Relaxed structures from a DFT study of Pb at the Σ5 (210)[001] symmetric tilt grain boundary in bcc Mo

They can include metastable forms and reference structures, such as a clean host or a free molecule. Learned potentials proposed many of the starting structures, and made any amorphous part.

A periodic cell (145 Mo and 1 Pb atoms), relaxed in r2SCAN with the first 21 atoms held:
146
Lattice="12.6031 0 0 0 7.0453 0 0 0 26.1918" pbc="T T T"
Mo 9.452 1.679 0
Mo 4.401 1.765 0.131
Mo 6.965 1.769 0.29
Mo 2.405 4.184 1.033
Mo 5.536 4.225 1.046
Mo 8.645 4.182 1.039
Mo 11.814 4.15 1.012
Mo 0.781 6.439 1.406
Mo 10.29 6.401 1.434
Mo 7.126 6.347 1.508
Mo 3.927 6.376 1.476
Mo 11.779 6.347 24.684
Mo 2.375 6.376 24.716
Mo 5.52 6.439 24.786
Mo 8.614 6.401 24.758
Mo 0.765 4.225 25.146
Mo 3.897 4.184 25.158
Mo 7.091 4.15 25.18
Mo 10.26 4.182 25.152
Mo 11.94 1.769 25.902
Mo 1.901 1.765 26.061
Mo 11.812 1.417 2.28
Mo 2.424 1.402 2.362
Mo 8.662 1.387 2.449
Mo 5.53 1.384 2.481
Mo 0.806 3.515 3.022
Mo 10.24 3.519 3.042
Mo 3.971 3.529 3.058
Mo 7.095 3.521 3.08
Mo 5.525 5.647 3.726
Mo 8.683 5.647 3.726
Mo 2.367 5.657 3.697
Mo 11.828 5.655 3.667
Mo 0.792 0.682 4.401
Mo 3.939 0.683 4.428
Mo 10.262 0.679 4.425
Mo 7.102 0.682 4.452
Mo 2.362 2.816 5.127
Mo 11.822 2.82 5.131
Mo 5.52 2.83 5.175
Mo 8.678 2.816 5.168
Mo 0.79 4.915 5.798
Mo 3.942 4.929 5.829
Mo 7.102 4.928 5.847
Mo 10.252 4.915 5.82
Mo 2.358 7.037 6.524
Mo 5.521 7.034 6.547
Mo 11.819 7.024 6.512
Mo 8.682 7.031 6.56
Mo 0.785 2.083 7.221
Mo 3.935 2.09 7.245
Mo 10.25 2.079 7.244
Mo 7.099 2.088 7.264
Mo 2.372 4.193 7.897
Mo 5.516 4.206 7.934
Mo 8.659 4.19 7.944
Mo 11.813 4.186 7.941
Mo 0.811 6.338 8.584
Mo 3.939 6.338 8.648
Mo 10.208 6.33 8.627
Mo 7.095 6.337 8.668
Mo 11.808 1.324 9.393
Mo 2.362 1.385 9.371
Mo 5.511 1.382 9.378
Mo 8.664 1.363 9.403
Mo 10.194 3.443 9.996
Mo 0.832 3.451 9.966
Mo 3.941 3.518 10.011
Mo 7.06 3.503 10.032
Mo 2.376 5.647 10.631
Mo 5.506 5.65 10.64
Mo 8.585 5.621 10.755
Pb 11.834 5.645 10.858
Mo 3.938 0.719 11.612
Mo 7.111 0.676 11.656
Mo 0.811 0.807 11.76
Mo 10.2 0.761 11.82
Mo 11.842 2.846 12.056
Mo 2.388 2.895 12.068
Mo 5.493 2.854 12.064
Mo 8.624 2.889 12.075
Mo 3.978 5.315 12.822
Mo 1.511 5.449 13.114
Mo 6.509 5.378 13.05
Mo 8.977 5.326 13.307
Mo 11.589 5.252 13.558
Mo 0.764 2.925 14.149
Mo 3.941 2.94 14.127
Mo 7.114 2.915 14.146
Mo 10.245 2.896 14.148
Mo 2.402 0.69 14.522
Mo 5.484 0.658 14.54
Mo 8.633 0.732 14.573
Mo 11.854 0.765 14.551
Mo 3.937 5.655 15.393
Mo 7.125 5.683 15.527
Mo 0.762 5.688 15.557
Mo 10.223 5.706 15.619
Mo 2.352 3.55 16.154
Mo 8.673 3.547 16.188
Mo 11.796 3.542 16.204
Mo 5.52 3.55 16.159
Mo 0.794 1.425 16.812
Mo 3.943 1.407 16.788
Mo 7.077 1.419 16.827
Mo 10.231 1.432 16.828
Mo 2.374 6.385 17.531
Mo 5.505 6.381 17.538
Mo 8.644 6.388 17.57
Mo 11.816 6.391 17.561
Mo 3.939 4.242 18.237
Mo 0.789 4.243 18.261
Mo 7.079 4.242 18.279
Mo 10.23 4.238 18.293
Mo 2.365 2.135 18.93
Mo 5.505 2.135 18.942
Mo 8.646 2.132 18.958
Mo 11.808 2.128 18.952
Mo 0.795 0.028 19.645
Mo 3.941 0.023 19.641
Mo 7.069 0.026 19.677
Mo 10.22 0.025 19.664
Mo 2.365 4.963 20.356
Mo 5.504 4.956 20.373
Mo 8.647 4.958 20.381
Mo 11.809 4.964 20.357
Mo 0.782 2.855 21.018
Mo 3.931 2.852 21.045
Mo 10.221 2.851 21.045
Mo 7.07 2.851 21.078
Mo 11.802 0.708 21.746
Mo 2.363 0.713 21.751
Mo 5.5 0.713 21.782
Mo 8.635 0.709 21.778
Mo 0.782 5.668 22.465
Mo 3.931 5.679 22.491
Mo 7.069 5.684 22.526
Mo 10.222 5.667 22.486
Mo 2.335 3.546 23.125
Mo 11.816 3.536 23.114
Mo 5.493 3.542 23.158
Mo 8.662 3.539 23.153
Mo 0.773 1.395 23.716
Mo 10.24 1.403 23.747
Mo 3.877 1.416 23.823
Mo 7.081 1.429 23.918

A slab (145 Mo and 1 Pb atoms), relaxed in r2SCAN with the first 21 atoms held:
146
Lattice="12.6031 0 0 0 7.0453 0 0 0 38.36" pbc="T T F"
Mo 2.376 6.385 17.696
Mo 5.518 6.445 17.735
Mo 8.611 6.407 17.716
Mo 11.773 6.369 17.674
Mo 0.765 4.234 18.107
Mo 3.894 4.19 18.112
Mo 7.087 4.167 18.13
Mo 10.257 4.192 18.113
Mo 11.947 1.785 18.876
Mo 1.913 1.766 19.008
Mo 9.458 1.677 19.153
Mo 4.397 1.759 19.28
Mo 6.964 1.787 19.431
Mo 2.398 4.194 20.187
Mo 5.528 4.236 20.19
Mo 8.638 4.195 20.188
Mo 11.805 4.174 20.171
Mo 0.776 6.447 20.563
Mo 3.915 6.391 20.597
Mo 7.118 6.372 20.633
Mo 10.282 6.41 20.575
Mo 5.481 4.873 6.5
Mo 8.651 4.871 6.497
Mo 0.768 2.703 7.14
Mo 3.972 2.875 7.113
Mo 7.067 2.88 7.06
Mo 10.162 2.878 7.109
Mo 2.329 0.802 7.703
Mo 5.486 0.796 7.721
Mo 8.65 0.795 7.716
Mo 11.809 0.803 7.7
Mo 7.067 5.648 8.32
Mo 3.933 5.667 8.335
Mo 10.203 5.668 8.33
Mo 0.767 5.759 8.42
Mo 2.341 3.562 9.048
Mo 11.796 3.563 9.044
Mo 5.494 3.539 9.12
Mo 8.642 3.539 9.116
Mo 0.768 1.437 9.794
Mo 3.904 1.425 9.778
Mo 7.067 1.407 9.782
Mo 10.232 1.426 9.771
Mo 2.332 6.358 10.459
Mo 5.479 6.358 10.503
Mo 8.656 6.358 10.497
Mo 11.806 6.358 10.455
Mo 0.768 4.248 11.177
Mo 3.912 4.256 11.189
Mo 7.067 4.258 11.216
Mo 10.225 4.257 11.18
Mo 2.347 2.136 11.891
Mo 5.497 2.136 11.915
Mo 8.637 2.135 11.91
Mo 11.792 2.135 11.886
Mo 0.77 0.025 12.575
Mo 3.926 0.028 12.604
Mo 7.066 0.033 12.628
Mo 10.209 0.027 12.59
Mo 2.347 4.97 13.306
Mo 5.496 4.96 13.329
Mo 8.637 4.961 13.322
Mo 11.793 4.97 13.296
Mo 0.768 2.863 13.96
Mo 3.921 2.86 13.998
Mo 7.067 2.856 14.026
Mo 10.214 2.862 13.978
Mo 2.351 0.718 14.714
Mo 5.496 0.716 14.736
Mo 8.633 0.713 14.724
Mo 11.792 0.717 14.699
Mo 0.769 5.679 15.411
Mo 3.924 5.685 15.442
Mo 10.214 5.679 15.427
Mo 7.066 5.689 15.47
Mo 5.486 3.548 16.11
Mo 2.324 3.558 16.085
Mo 8.66 3.55 16.101
Mo 11.808 3.554 16.071
Mo 0.764 1.409 16.666
Mo 10.239 1.414 16.7
Mo 3.875 1.423 16.77
Mo 7.082 1.434 16.865
Mo 11.808 1.438 21.441
Mo 2.416 1.422 21.521
Mo 5.528 1.409 21.63
Mo 8.657 1.415 21.605
Mo 0.8 3.547 22.186
Mo 3.968 3.556 22.215
Mo 7.09 3.551 22.23
Mo 10.234 3.553 22.197
Mo 11.83 5.69 22.833
Mo 2.369 5.683 22.853
Mo 5.524 5.677 22.885
Mo 8.681 5.68 22.879
Mo 0.795 0.714 23.562
Mo 3.941 0.714 23.586
Mo 7.102 0.717 23.604
Mo 10.262 0.714 23.573
Mo 2.372 2.858 24.29
Mo 5.525 2.864 24.337
Mo 8.681 2.857 24.328
Mo 11.827 2.856 24.279
Mo 0.795 4.955 24.966
Mo 3.946 4.964 24.989
Mo 7.104 4.965 25.002
Mo 10.257 4.96 24.985
Mo 2.37 0.034 25.683
Mo 5.523 0.027 25.716
Mo 8.687 0.021 25.72
Mo 11.831 0.027 25.678
Mo 0.798 2.135 26.384
Mo 3.946 2.132 26.396
Mo 7.106 2.135 26.418
Mo 10.255 2.135 26.414
Mo 8.679 4.25 27.13
Mo 2.373 4.257 27.09
Mo 5.534 4.255 27.125
Mo 11.824 4.254 27.098
Mo 0.794 6.353 27.778
Mo 3.959 6.35 27.821
Mo 7.1 6.354 27.826
Mo 10.241 6.354 27.827
Mo 2.375 1.409 28.525
Mo 5.544 1.42 28.533
Mo 8.678 1.42 28.519
Mo 11.817 1.421 28.514
Mo 0.808 3.531 29.175
Mo 3.949 3.528 29.195
Mo 10.246 3.546 29.263
Mo 7.1 3.556 29.259
Mo 8.642 5.738 29.922
Mo 11.887 5.686 29.913
Mo 2.391 5.649 29.982
Mo 5.517 5.677 29.968
Mo 10.24 0.741 30.63
Mo 0.823 0.775 30.571
Mo 3.963 0.801 30.602
Mo 7.088 0.752 30.588
Mo 8.701 2.768 31.16
Mo 11.898 2.816 31.18
Mo 5.466 2.864 31.191
Mo 2.366 2.884 31.253
Mo 0.77 4.851 31.83
Mo 3.929 4.873 31.814
Pb 10.259 5.084 32.317

A slab (145 Mo and 1 Pb atoms), relaxed in r2SCAN with the first 21 atoms held:
146
Lattice="12.6031 0 0 0 7.0453 0 0 0 38.36" pbc="T T F"
Mo 2.376 6.385 17.696
Mo 5.518 6.445 17.735
Mo 8.611 6.407 17.716
Mo 11.773 6.369 17.674
Mo 0.765 4.234 18.107
Mo 3.894 4.19 18.112
Mo 7.087 4.167 18.13
Mo 10.257 4.192 18.113
Mo 11.947 1.785 18.876
Mo 1.913 1.766 19.008
Mo 9.458 1.677 19.153
Mo 4.397 1.759 19.28
Mo 6.964 1.787 19.431
Mo 2.398 4.194 20.187
Mo 5.528 4.236 20.19
Mo 8.638 4.195 20.188
Mo 11.805 4.174 20.171
Mo 0.776 6.447 20.563
Mo 3.915 6.391 20.597
Mo 7.118 6.372 20.633
Mo 10.282 6.41 20.575
Mo 5.492 4.865 6.501
Mo 8.641 4.863 6.497
Pb 0.769 2.967 6.605
Mo 7.068 2.858 7.048
Mo 3.971 2.897 7.102
Mo 10.163 2.899 7.098
Mo 5.493 0.796 7.707
Mo 8.644 0.795 7.703
Mo 2.381 0.691 7.786
Mo 11.758 0.692 7.783
Mo 7.068 5.634 8.34
Mo 3.936 5.675 8.332
Mo 10.202 5.676 8.328
Mo 0.768 5.684 8.387
Mo 5.495 3.515 9.114
Mo 8.641 3.515 9.11
Mo 2.361 3.585 9.09
Mo 11.777 3.587 9.086
Mo 0.767 1.449 9.713
Mo 3.899 1.402 9.773
Mo 7.067 1.406 9.773
Mo 10.237 1.403 9.766
Mo 2.326 6.346 10.478
Mo 5.477 6.344 10.501
Mo 8.659 6.344 10.496
Mo 11.813 6.347 10.475
Mo 0.768 4.245 11.18
Mo 7.067 4.248 11.223
Mo 3.912 4.252 11.188
Mo 10.225 4.253 11.179
Mo 2.345 2.125 11.89
Mo 5.497 2.124 11.915
Mo 8.637 2.123 11.91
Mo 11.794 2.123 11.884
Mo 0.77 0.027 12.56
Mo 3.925 0.02 12.603
Mo 7.066 0.033 12.626
Mo 10.21 0.019 12.589
Mo 2.344 4.959 13.306
Mo 5.497 4.952 13.334
Mo 8.637 4.953 13.328
Mo 11.796 4.958 13.297
Mo 7.067 2.848 14.026
Mo 0.768 2.855 13.959
Mo 3.921 2.854 13.993
Mo 10.215 2.856 13.972
Mo 2.351 0.71 14.714
Mo 5.497 0.709 14.739
Mo 8.632 0.707 14.727
Mo 11.793 0.709 14.699
Mo 0.769 5.676 15.409
Mo 3.924 5.68 15.441
Mo 10.214 5.674 15.427
Mo 7.066 5.68 15.462
Mo 5.487 3.541 16.117
Mo 8.659 3.543 16.108
Mo 2.324 3.555 16.084
Mo 11.809 3.551 16.07
Mo 0.764 1.407 16.666
Mo 10.242 1.411 16.698
Mo 3.874 1.421 16.767
Mo 7.084 1.427 16.86
Mo 11.807 1.436 21.444
Mo 2.417 1.423 21.524
Mo 5.528 1.41 21.632
Mo 8.655 1.414 21.605
Mo 0.802 3.543 22.18
Mo 3.967 3.558 22.211
Mo 7.088 3.55 22.226
Mo 10.234 3.552 22.194
Mo 11.829 5.688 22.835
Mo 2.368 5.684 22.859
Mo 5.521 5.678 22.887
Mo 8.68 5.679 22.877
Mo 0.795 0.712 23.564
Mo 3.939 0.713 23.581
Mo 7.102 0.715 23.604
Mo 10.263 0.711 23.568
Mo 2.369 2.857 24.296
Mo 5.522 2.864 24.34
Mo 8.679 2.86 24.326
Mo 11.828 2.855 24.278
Mo 0.795 4.949 24.959
Mo 3.942 4.965 24.991
Mo 7.101 4.963 24.992
Mo 10.257 4.96 24.981
Mo 2.364 0.03 25.695
Mo 5.521 0.027 25.721
Mo 8.682 0.026 25.714
Mo 11.832 0.03 25.68
Mo 0.796 2.136 26.387
Mo 3.942 2.125 26.401
Mo 7.101 2.133 26.417
Mo 10.257 2.124 26.395
Mo 2.371 4.256 27.099
Mo 5.529 4.255 27.124
Mo 8.672 4.254 27.118
Mo 11.826 4.254 27.092
Mo 0.796 6.349 27.771
Mo 7.1 6.347 27.823
Mo 3.958 6.353 27.828
Mo 10.241 6.351 27.821
Mo 2.376 1.41 28.536
Mo 5.535 1.427 28.535
Mo 8.666 1.426 28.529
Mo 11.822 1.409 28.531
Mo 0.798 3.534 29.182
Mo 3.951 3.528 29.197
Mo 10.248 3.528 29.192
Mo 7.1 3.57 29.246
Mo 2.379 5.657 29.971
Mo 5.526 5.7 29.957
Mo 8.673 5.699 29.953
Mo 11.82 5.656 29.968
Mo 0.797 0.772 30.572
Mo 3.967 0.806 30.61
Mo 7.099 0.768 30.575
Mo 10.231 0.805 30.604
Mo 5.474 2.875 31.192
Mo 8.726 2.874 31.189
Mo 2.351 2.886 31.271
Mo 11.847 2.884 31.269
Mo 3.909 4.895 31.801
Mo 10.29 4.896 31.796
Mo 0.795 4.779 31.854

A slab (146 Mo and 1 Pb atoms), relaxed in r2SCAN with the first 21 atoms held:
147
Lattice="12.6031 0 0 0 7.0453 0 0 0 38.36" pbc="T T F"
Mo 2.376 6.385 17.696
Mo 5.518 6.445 17.735
Mo 8.611 6.407 17.716
Mo 11.773 6.369 17.674
Mo 0.765 4.234 18.107
Mo 3.894 4.19 18.112
Mo 7.087 4.167 18.13
Mo 10.257 4.192 18.113
Mo 11.947 1.785 18.876
Mo 1.913 1.766 19.008
Mo 9.458 1.677 19.153
Mo 4.397 1.759 19.28
Mo 6.964 1.787 19.431
Mo 2.398 4.194 20.187
Mo 5.528 4.236 20.19
Mo 8.638 4.195 20.188
Mo 11.805 4.174 20.171
Mo 0.776 6.447 20.563
Mo 3.915 6.391 20.597
Mo 7.118 6.372 20.633
Mo 10.282 6.41 20.575
Pb 2.349 5.08 5.981
Mo 5.465 4.847 6.469
Mo 8.622 4.871 6.491
Mo 7.061 2.877 7.05
Mo 0.791 2.764 7.138
Mo 3.99 2.814 7.12
Mo 10.159 2.857 7.113
Mo 2.33 0.739 7.663
Mo 11.78 0.75 7.712
Mo 5.518 0.771 7.729
Mo 8.657 0.797 7.702
Mo 7.085 5.644 8.322
Mo 10.208 5.672 8.335
Mo 0.731 5.735 8.373
Mo 3.977 5.684 8.384
Mo 2.337 3.544 9.033
Mo 11.792 3.552 9.043
Mo 5.502 3.527 9.125
Mo 8.643 3.524 9.11
Mo 0.766 1.417 9.775
Mo 3.909 1.418 9.781
Mo 7.069 1.405 9.781
Mo 10.235 1.416 9.772
Mo 5.491 6.349 10.522
Mo 8.653 6.345 10.487
Mo 11.791 6.349 10.474
Mo 2.331 6.353 10.466
Mo 0.767 4.247 11.164
Mo 3.916 4.253 11.194
Mo 7.069 4.252 11.218
Mo 10.225 4.251 11.182
Mo 2.346 2.133 11.879
Mo 5.495 2.131 11.915
Mo 8.64 2.128 11.91
Mo 11.796 2.131 11.882
Mo 0.772 0.018 12.572
Mo 3.926 0.024 12.606
Mo 7.068 0.031 12.632
Mo 10.213 0.023 12.591
Mo 2.347 4.962 13.303
Mo 5.495 4.951 13.333
Mo 8.639 4.955 13.322
Mo 11.794 4.962 13.299
Mo 0.769 2.858 13.956
Mo 3.918 2.854 14.001
Mo 7.067 2.853 14.029
Mo 10.215 2.857 13.978
Mo 2.35 0.714 14.712
Mo 5.496 0.711 14.736
Mo 8.633 0.708 14.726
Mo 11.792 0.713 14.697
Mo 0.77 5.676 15.41
Mo 3.923 5.682 15.441
Mo 10.216 5.676 15.426
Mo 7.066 5.686 15.472
Mo 5.486 3.544 16.113
Mo 8.66 3.546 16.103
Mo 11.809 3.549 16.071
Mo 2.324 3.555 16.085
Mo 0.764 1.406 16.666
Mo 10.239 1.412 16.7
Mo 3.874 1.421 16.771
Mo 7.083 1.432 16.863
Mo 11.807 1.435 21.443
Mo 2.417 1.423 21.524
Mo 5.529 1.41 21.633
Mo 8.655 1.415 21.605
Mo 0.802 3.543 22.18
Mo 3.968 3.557 22.212
Mo 7.088 3.55 22.226
Mo 10.234 3.552 22.196
Mo 11.829 5.687 22.836
Mo 2.368 5.683 22.859
Mo 5.521 5.677 22.888
Mo 8.68 5.679 22.877
Mo 0.795 0.712 23.564
Mo 3.939 0.713 23.582
Mo 7.102 0.715 23.604
Mo 10.263 0.71 23.569
Mo 2.37 2.856 24.297
Mo 5.522 2.864 24.341
Mo 8.68 2.86 24.327
Mo 11.828 2.855 24.279
Mo 0.795 4.948 24.96
Mo 3.942 4.965 24.992
Mo 7.101 4.963 24.993
Mo 10.257 4.96 24.981
Mo 2.364 0.03 25.695
Mo 5.521 0.027 25.722
Mo 8.683 0.026 25.715
Mo 11.832 0.03 25.681
Mo 0.797 2.135 26.388
Mo 3.942 2.125 26.401
Mo 7.101 2.133 26.417
Mo 10.257 2.124 26.395
Mo 2.371 4.255 27.1
Mo 5.529 4.256 27.125
Mo 8.672 4.254 27.119
Mo 11.826 4.254 27.092
Mo 0.796 6.349 27.771
Mo 7.101 6.347 27.824
Mo 3.958 6.353 27.829
Mo 10.242 6.351 27.822
Mo 2.376 1.41 28.537
Mo 5.536 1.427 28.535
Mo 8.666 1.426 28.53
Mo 11.823 1.409 28.531
Mo 0.798 3.534 29.183
Mo 3.951 3.528 29.198
Mo 10.248 3.528 29.192
Mo 7.1 3.57 29.246
Mo 2.379 5.657 29.972
Mo 5.527 5.7 29.958
Mo 8.673 5.699 29.954
Mo 11.82 5.656 29.968
Mo 0.798 0.772 30.572
Mo 3.967 0.806 30.61
Mo 7.1 0.768 30.575
Mo 10.231 0.805 30.605
Mo 5.474 2.875 31.192
Mo 8.726 2.873 31.19
Mo 2.351 2.885 31.272
Mo 11.846 2.883 31.269
Mo 3.91 4.893 31.801
Mo 10.29 4.894 31.797
Mo 0.795 4.777 31.855

A slab (145 Mo and 1 Pb atoms), relaxed in r2SCAN with the first 21 atoms held:
146
Lattice="12.6031 0 0 0 7.0453 0 0 0 38.36" pbc="T T F"
Mo 2.376 6.385 17.696
Mo 5.518 6.445 17.735
Mo 8.611 6.407 17.716
Mo 11.773 6.369 17.674
Mo 0.765 4.234 18.107
Mo 3.894 4.19 18.112
Mo 7.087 4.167 18.13
Mo 10.257 4.192 18.113
Mo 11.947 1.785 18.876
Mo 1.913 1.766 19.008
Mo 9.458 1.677 19.153
Mo 4.397 1.759 19.28
Mo 6.964 1.787 19.431
Mo 2.398 4.194 20.187
Mo 5.528 4.236 20.19
Mo 8.638 4.195 20.188
Mo 11.805 4.174 20.171
Mo 0.776 6.447 20.563
Mo 3.915 6.391 20.597
Mo 7.118 6.372 20.633
Mo 10.282 6.41 20.575
Mo 5.481 4.863 6.5
Mo 8.651 4.863 6.497
Mo 0.769 2.694 7.139
Mo 3.973 2.866 7.113
Mo 7.067 2.871 7.06
Mo 10.162 2.869 7.11
Mo 2.329 0.793 7.703
Mo 5.486 0.788 7.721
Mo 8.65 0.786 7.717
Mo 11.809 0.795 7.7
Mo 7.067 5.639 8.32
Mo 3.933 5.657 8.335
Mo 10.203 5.66 8.33
Mo 0.768 5.751 8.42
Mo 2.341 3.554 9.048
Mo 11.796 3.555 9.044
Mo 5.494 3.531 9.121
Mo 8.642 3.531 9.116
Mo 0.768 1.429 9.795
Mo 3.904 1.417 9.778
Mo 7.067 1.399 9.782
Mo 10.232 1.418 9.771
Mo 2.332 6.35 10.46
Mo 5.479 6.351 10.503
Mo 8.656 6.351 10.497
Mo 11.806 6.351 10.455
Mo 0.768 4.241 11.177
Mo 3.912 4.249 11.189
Mo 10.225 4.25 11.18
Mo 7.067 4.251 11.216
Mo 2.347 2.129 11.891
Mo 5.497 2.129 11.915
Mo 8.637 2.128 11.91
Mo 11.792 2.128 11.886
Mo 0.77 0.018 12.575
Mo 3.926 0.022 12.604
Mo 7.066 0.027 12.629
Mo 10.209 0.021 12.59
Mo 2.347 4.964 13.306
Mo 5.496 4.955 13.329
Mo 8.637 4.956 13.322
Mo 11.793 4.965 13.296
Mo 0.768 2.858 13.96
Mo 3.921 2.855 13.999
Mo 7.067 2.851 14.027
Mo 10.214 2.857 13.978
Mo 2.351 0.714 14.714
Mo 5.496 0.711 14.736
Mo 8.633 0.708 14.725
Mo 11.792 0.713 14.699
Mo 0.769 5.676 15.411
Mo 3.924 5.681 15.441
Mo 10.214 5.675 15.427
Mo 7.066 5.686 15.47
Mo 5.486 3.545 16.111
Mo 8.66 3.546 16.102
Mo 2.324 3.555 16.085
Mo 11.808 3.551 16.071
Mo 0.764 1.406 16.666
Mo 10.239 1.411 16.7
Mo 3.874 1.421 16.77
Mo 7.082 1.432 16.865
Mo 11.811 1.436 21.437
Mo 2.417 1.423 21.519
Mo 5.529 1.409 21.633
Mo 8.657 1.414 21.605
Mo 0.803 3.545 22.187
Mo 3.968 3.556 22.213
Mo 7.089 3.55 22.23
Mo 10.235 3.551 22.196
Mo 11.829 5.69 22.832
Mo 2.37 5.685 22.856
Mo 5.524 5.677 22.887
Mo 8.679 5.678 22.877
Mo 0.796 0.71 23.56
Mo 3.942 0.716 23.591
Mo 7.102 0.715 23.604
Mo 10.261 0.714 23.578
Mo 2.369 2.855 24.289
Mo 5.526 2.861 24.342
Mo 8.678 2.857 24.327
Mo 11.83 2.853 24.27
Mo 0.796 4.952 24.961
Mo 3.943 4.96 24.992
Mo 7.102 4.97 25.003
Mo 10.258 4.955 24.98
Mo 2.365 0.03 25.693
Mo 5.526 0.029 25.722
Mo 8.68 0.028 25.715
Mo 11.832 0.029 25.679
Mo 0.797 2.138 26.375
Mo 3.951 2.128 26.412
Mo 7.102 2.136 26.422
Mo 10.25 2.127 26.406
Mo 11.825 4.249 27.084
Mo 2.375 4.251 27.091
Mo 5.534 4.252 27.115
Mo 8.67 4.251 27.108
Mo 3.96 6.349 27.82
Mo 10.241 6.348 27.813
Mo 0.797 6.354 27.761
Mo 7.101 6.371 27.862
Mo 2.374 1.404 28.54
Mo 5.528 1.432 28.54
Mo 8.675 1.432 28.534
Mo 11.827 1.403 28.535
Mo 0.799 3.545 29.174
Mo 3.945 3.541 29.191
Mo 10.256 3.541 29.186
Mo 7.101 3.543 29.253
Mo 5.496 5.658 29.911
Mo 8.707 5.657 29.905
Mo 2.371 5.663 29.959
Mo 11.83 5.662 29.956
Mo 0.799 0.775 30.556
Mo 4.013 0.788 30.589
Mo 10.188 0.787 30.583
Mo 5.413 2.978 31.186
Mo 8.79 2.977 31.183
Pb 7.102 0.574 31.33
Mo 2.347 2.896 31.268
Mo 11.854 2.895 31.266
Mo 3.864 4.902 31.812
Mo 10.337 4.903 31.808
Mo 0.797 4.754 31.872

A slab (145 Mo and 1 Pb atoms), relaxed in r2SCAN with the first 21 atoms held:
146
Lattice="12.6031 0 0 0 7.0453 0 0 0 38.36" pbc="T T F"
Mo 2.376 6.385 17.696
Mo 5.518 6.445 17.735
Mo 8.611 6.407 17.716
Mo 11.773 6.369 17.674
Mo 0.765 4.234 18.107
Mo 3.894 4.19 18.112
Mo 7.087 4.167 18.13
Mo 10.257 4.192 18.113
Mo 11.947 1.785 18.876
Mo 1.913 1.766 19.008
Mo 9.458 1.677 19.153
Mo 4.397 1.759 19.28
Mo 6.964 1.787 19.431
Mo 2.398 4.194 20.187
Mo 5.528 4.236 20.19
Mo 8.638 4.195 20.188
Mo 11.805 4.174 20.171
Mo 0.776 6.447 20.563
Mo 3.915 6.391 20.597
Mo 7.118 6.372 20.633
Mo 10.282 6.41 20.575
Mo 5.481 4.863 6.5
Mo 8.65 4.862 6.497
Mo 0.768 2.694 7.139
Mo 3.972 2.866 7.113
Mo 7.067 2.871 7.06
Mo 10.162 2.869 7.109
Mo 2.328 0.793 7.703
Mo 5.486 0.787 7.721
Mo 8.65 0.786 7.716
Mo 11.809 0.794 7.699
Mo 7.067 5.639 8.32
Mo 3.933 5.658 8.335
Mo 10.203 5.66 8.33
Mo 0.767 5.751 8.42
Mo 2.341 3.553 9.048
Mo 11.796 3.555 9.044
Mo 5.493 3.531 9.12
Mo 8.642 3.53 9.116
Mo 0.767 1.428 9.794
Mo 3.904 1.417 9.778
Mo 7.067 1.399 9.782
Mo 10.232 1.417 9.771
Mo 2.331 6.35 10.459
Mo 5.479 6.35 10.503
Mo 8.655 6.35 10.497
Mo 11.806 6.351 10.455
Mo 0.767 4.241 11.176
Mo 3.911 4.249 11.189
Mo 10.224 4.25 11.18
Mo 7.067 4.251 11.216
Mo 2.346 2.129 11.891
Mo 5.497 2.129 11.915
Mo 8.636 2.128 11.91
Mo 11.791 2.128 11.886
Mo 0.77 0.018 12.575
Mo 3.926 0.022 12.603
Mo 7.065 0.027 12.628
Mo 10.208 0.021 12.59
Mo 2.346 4.964 13.306
Mo 5.496 4.955 13.329
Mo 8.637 4.955 13.322
Mo 11.792 4.964 13.296
Mo 0.768 2.857 13.96
Mo 3.921 2.856 13.999
Mo 7.067 2.85 14.026
Mo 10.214 2.857 13.978
Mo 2.351 0.713 14.714
Mo 5.496 0.711 14.736
Mo 8.633 0.708 14.724
Mo 11.792 0.713 14.699
Mo 0.769 5.675 15.411
Mo 3.923 5.681 15.441
Mo 10.214 5.675 15.427
Mo 7.065 5.685 15.47
Mo 5.485 3.545 16.111
Mo 8.66 3.547 16.102
Mo 2.324 3.555 16.085
Mo 11.808 3.551 16.071
Mo 0.764 1.406 16.666
Mo 10.239 1.411 16.7
Mo 3.874 1.421 16.77
Mo 7.082 1.432 16.865
Mo 11.807 1.435 21.442
Mo 2.418 1.422 21.523
Mo 5.529 1.408 21.632
Mo 8.657 1.414 21.604
Mo 0.803 3.542 22.181
Mo 7.089 3.547 22.229
Mo 3.967 3.558 22.217
Mo 10.235 3.553 22.201
Mo 11.829 5.686 22.835
Mo 2.369 5.681 22.86
Mo 5.523 5.675 22.887
Mo 8.679 5.677 22.875
Mo 0.796 0.712 23.565
Mo 3.941 0.71 23.582
Mo 7.102 0.713 23.61
Mo 10.263 0.708 23.57
Mo 2.369 2.852 24.297
Mo 5.524 2.861 24.34
Mo 8.679 2.858 24.325
Mo 11.83 2.851 24.278
Mo 0.796 4.945 24.962
Mo 3.945 4.964 25
Mo 7.102 4.958 24.994
Mo 10.256 4.96 24.989
Mo 2.365 0.024 25.693
Mo 5.524 0.025 25.719
Mo 8.682 0.024 25.712
Mo 11.833 0.024 25.678
Mo 0.798 2.139 26.405
Mo 3.944 2.12 26.398
Mo 7.102 2.136 26.421
Mo 10.257 2.119 26.392
Mo 11.828 4.249 27.093
Mo 2.372 4.25 27.101
Mo 5.529 4.252 27.127
Mo 8.675 4.251 27.121
Mo 0.797 6.349 27.772
Mo 7.102 6.344 27.816
Mo 3.958 6.352 27.835
Mo 10.244 6.351 27.828
Mo 2.372 1.409 28.525
Mo 5.532 1.415 28.539
Mo 8.672 1.415 28.534
Mo 11.829 1.408 28.519
Mo 3.953 3.522 29.188
Mo 10.25 3.522 29.183
Mo 0.8 3.557 29.231
Mo 7.101 3.573 29.257
Mo 2.399 5.67 29.936
Mo 11.803 5.668 29.932
Mo 5.533 5.681 29.981
Mo 8.67 5.68 29.978
Mo 0.799 0.69 30.599
Mo 3.972 0.814 30.614
Mo 7.102 0.752 30.56
Mo 10.23 0.813 30.609
Mo 2.37 2.836 31.196
Mo 11.832 2.833 31.193
Mo 5.475 2.875 31.201
Mo 8.728 2.873 31.198
Mo 3.892 4.857 31.799
Mo 10.311 4.857 31.794
Pb 0.797 5.128 32.442
